DFT results

Task: estimate the PBEsol result for a neutral O vacancy in ZnMnAsO (space group P4mm) (32-atom cell).
Answer: total spin moment m_s of the cell 0.001 μ_B and maximum local spin moment 3.503 μ_B

Q: What does HSE12 give for Li substituting for V in Ta2VO6 (space group P42/mnm) (1 in 4) (remark: not the ground state)?
A: The total spin moment m_s of the cell is 8 μ_B and the maximum local spin moment is 2.365 μ_B.

Task: estimate the LDA result for Sb substituting for Se (next to 3 Cd and 1 Mg) in MgCd6ZnSe8 (space group P-42m, no. 111) (1 out of 16) (remark: doubtful).
Answer: total spin moment m_s of the cell 0.327 μ_B and maximum local spin moment 0.181 μ_B

Task: estimate the WC result for Sc substituting for Nb in rhombohedral KNbO3 (space group R3m, no. 160) (1 out of 7) (remark: doubtful).
Answer: total spin moment m_s of the cell 1.912 μ_B

Task: estimate the TM result for Bi substituting for Pb in PbTiO3 (space group P2_1/m, no. 11) (1 out of 6).
Answer: total spin moment m_s of the cell 1 μ_B and maximum local spin moment 0.342 μ_B

Q: What does r²SCAN+rVV10 give for a neutral Pb-on-S antisite in Cs2Pb2STe2 (space group C2/m, no. 12) (supercell of 28 atoms) (remark: doubtful: it relaxed to a cell whose proportions differ from the given one's by over 8%)?
A: The total spin moment m_s of the cell is 2 μ_B and the maximum local spin moment is 0.659 μ_B.

Q: What does r2SCAN give for I substituting for Se in NaAlSe2 (space group C2/c, no. 15) (1 out of 16)?
A: The total spin moment m_s of the cell is 0.999 μ_B and the maximum local spin moment is 0.207 μ_B.

Task: estimate the PBEsol result for a neutral H interstitial defect in MgZnGa2Al2O8 (space group Imm2, no. 44) (supercell of 28 atoms).
Answer: total spin moment m_s of the cell 1 μ_B and maximum local spin moment 0.394 μ_B

Task: estimate the r²SCAN+rVV10 result for Hf substituting for Lu in Sr2LuBiO6 (space group C2/m) (1 in 4) (remark: doubtful).
Answer: total spin moment m_s of the cell 0.335 μ_B and maximum local spin moment 0.029 μ_B

Q: What does r²SCAN+rVV10 give for a neutral Cl vacancy in Cs2AgFeCl6 (space group Fm-3m) (40-atom cell) (remark: not the ground state)?
A: The total spin moment m_s of the cell is 19 μ_B.

Task: estimate the r²SCAN+rVV10 result for Cr substituting for Al (site 2 of 3) in Al4CO4 (space group Cmc21) (1 in 24).
Answer: total spin moment m_s of the cell 3 μ_B and maximum local spin moment 2.464 μ_B

Q: What does HISS give for I substituting for S (4-fold site) in BaCo2S3 (space group Cmcm) (1 in 12) (remark: doubtful: the cells may be in different spin or electronic states, so their differences needn't come from the stated change)?
A: The total spin moment m_s of the cell is 17 μ_B and the maximum local spin moment is 2.445 μ_B.

Q: What does r2SCAN give for Mn substituting for Cu in 3R-YCuO2 (1 out of 7)?
A: The total spin moment m_s of the cell is 4 μ_B and the maximum local spin moment is 3.551 μ_B.

Q: What does BEEF-vdW give for Sb substituting for Ge (next to 6 Se) in SnGeSSe3 (space group P3m1, no. 156) (1 out of 6) (remark: doubtful)?
A: The total spin moment m_s of the cell is 0.194 μ_B and the maximum local spin moment is 0.020 μ_B.

Q: What does r2SCAN give for a neutral Mn vacancy (next to 6 Mn and 8 Nb) in Nb4Mn5Al (space group P4/mmm) (40-atom cell) (remark: doubtful)?
A: The total spin moment m_s of the cell is 23.67 μ_B.

Q: What does HSE06 give for a neutral missing In atom (site 2 of 2) in In2GaN3 (space group P31m, no. 157) (supercell of 36 atoms)?
A: The total spin moment m_s of the cell is 3 μ_B and the maximum local spin moment is 0.571 μ_B.

Q: What does SOGGA give for a neutral Mn-on-Sn antisite in Ba3MnSn2O9 (space group P-3m1, no. 164) (supercell of 30 atoms)?
A: The total spin moment m_s of the cell is 9.001 μ_B and the maximum local spin moment is 2.711 μ_B.

Q: What does PBEsol give for Mo substituting for Si in K2NiF4-type Ca2SiO4 (1 out of 5)?
A: The total spin moment m_s of the cell is 2 μ_B and the maximum local spin moment is 1.065 μ_B.

Task: estimate the r2SCAN result for a neutral missing vanadium atom in Mg2VO3 (space group Immm, no. 71) (supercell of 48 atoms).
Answer: total spin moment m_s of the cell 1.097 μ_B and maximum local spin moment 2.294 μ_B

Q: What does r2SCAN give for W substituting for Te in α-TeO2 (1 out of 8)?
A: The total spin moment m_s of the cell is 2 μ_B.

Q: What does TM give for Sb substituting for Si (site 1 of 3) in TiCo6Si6 (space group P-31m, no. 162) (1 out of 18) (remark: doubtful)?
A: The total spin moment m_s of the cell is 1.635 μ_B.

Task: estimate the LDA result for N substituting for O (next to 3 Zr) in PbZrO3 (space group P2_1/c, no. 14) (1 out of 24).
Answer: total spin moment m_s of the cell 1 μ_B and maximum local spin moment 0.580 μ_B

Q: What does TM give for C substituting for O in ZrSiO4 (space group I41/amd) (1 in 24)?
A: The total spin moment m_s of the cell is 2 μ_B and the maximum local spin moment is 0.736 μ_B.

Q: What does PBEsol give for Ge substituting for Sb in CsKAgSb (space group P2_1/m, no. 11) (1 out of 8)?
A: The total spin moment m_s of the cell is 1 μ_B and the maximum local spin moment is 0.230 μ_B.

Task: estimate the r²SCAN+rVV10 result for Ti substituting for In (next to 3 As and 1 P) in In4Ga2PAs5 (space group C2, no. 5) (1 out of 12).
Answer: total spin moment m_s of the cell 1 μ_B and maximum local spin moment 0.812 μ_B

Task: estimate the PBEsol result for H substituting for O (site 2 of 2) in ramsdellite-type TiO2 (1 out of 16).
Answer: total spin moment m_s of the cell 0.995 μ_B and maximum local spin moment 0.208 μ_B

Q: What does PBEsol give for Sb substituting for Mg in MgO2 (space group Pa-3, no. 205) (1 out of 16)?
A: The total spin moment m_s of the cell is 1 μ_B and the maximum local spin moment is 0.063 μ_B.

Q: What does rVV10 give for a neutral missing I atom in CrI3 (space group P-31m, no. 162) (supercell of 24 atoms)?
A: The total spin moment m_s of the cell is 19 μ_B and the maximum local spin moment is 3.343 μ_B.

Q: What does PBEsol give for Si substituting for As (site 3 of 3) in In4PAs3 (space group P2221) (1 in 12) (remark: doubtful)?
A: The total spin moment m_s of the cell is 0.184 μ_B and the maximum local spin moment is 0.042 μ_B.

Task: estimate the LDA result for Ge substituting for O (site 3 of 5) in monoclinic Y2O3 (space group C2/m) (1 in 27).
Answer: total spin moment m_s of the cell 2 μ_B and maximum local spin moment 0.541 μ_B

Q: What does N12 give for Sb substituting for Fe in alpha-BiFeO3 (1 out of 8) (remark: doubtful: the moment doesn't fit the electron count, so bands are partly filled on this k-mesh)?
A: The total spin moment m_s of the cell is 3.632 μ_B and the maximum local spin moment is 3.533 μ_B.

Task: estimate the HISS result for Cl substituting for O (site 3 of 3) in LiRuPb2O6 (space group P21/c) (1 in 24).
Answer: total spin moment m_s of the cell 5.146 μ_B and maximum local spin moment 1.708 μ_B